Simulation summary

Compound  System  Functional  Remark  Result
As monovacancy near the interface of HfO2-capped, Ga-terminated GaAs(001)  7.6 Å into the GaAs from interface 1, the upper cation-terminated (001) face of GaAs against HfO2, at a site bonded to 4 Ga  DFT-r2SCAN  one site in one model; a metastable level in HSE06; the defect moves or rebonds away from this site; includes a wider rearrangement of the stack; the same calculation in HSE06 missed its lab check  E(-2/-3) − E_V, with E_V of GaAs 0.62 eV
an O vacancy near the interface of Al2O3 on As-terminated GaAs(001)  2.2 Å into the amorphous Al2O3 from interface 1, the upper As-terminated (001) face of GaAs against Al2O3, at a site bonded to 4 Al  DFT-HSE06  one site in one model; a nearby site is lower; a lower state of another sort isn't counted; includes a wider rearrangement of the stack; not converged with the cell's size; a lower structure may be missing; this method missed its lab check  E(+2/0) − E_V, with E_V of GaAs 0.25 eV; (+2/0) charge transition level below the CBM of GaAs 1.00 eV; E(+2/0) − E_V, with E_V of amorphous Al2O3 4.20 eV; conduction band minimum of amorphous Al2O3 minus the (+2/0) charge transition level 1.24 eV
V_P near the interface of pseudomorphic In0.5Ga0.5P on GaAs(001)  6.3 Å into the In0.5Ga0.5P from interface 1, at a site bonded to 2 Ga + 2 In  DFT-HSE06  one site in one model; this method missed its lab check  E(+1/-1) − E_V, with E_V of GaAs 0.83 eV; (+1/-1) charge transition level below the CBM of GaAs 0.42 eV; E(+1/-1) − E_V, with E_V of In0.5Ga0.5P 1.19 eV; (+1/-1) charge transition level below the CBM of In0.5Ga0.5P 0.57 eV